{"compound": "PbTcO3", "space_group": "Fd-3m", "method": "r²SCAN", "density [g/cm³]": 8.41, "energy above competing phases [meV/atom]": 35, "cohesive energy [eV/atom]": 5.00, "states at Fermi level [per eV per atom]": 0.20}
{"compound": "NbV2O6", "space_group": "P21", "method": "r²SCAN", "remark": "the magnetic order is undecided", "largest atomic moment [μB]": 1.25, "magnetisation [T]": 0.37, "size of the spin polarisation at Fermi level [%]": 100, "lead of parallel spins over the best other order [meV per magnetic atom]": 0.0}
{"compound": "Ba₃YIn₂O₄", "space_group": "P4̄2m", "method": "r²SCAN", "net moment [μB/atom]": 0.00}
{"compound": "MgRh₂IrGaGe", "space_group": "Pnma", "method": "r²SCAN", "volume [Å³/atom]": 13.9}